Computed values

Crystal & Space group & Case & Method & Volume [Å³ per atom] \\
\hline
Sn2Ge2SeTe3 & Cm & -3% [001] uniaxial strain & revPBE & 31 \\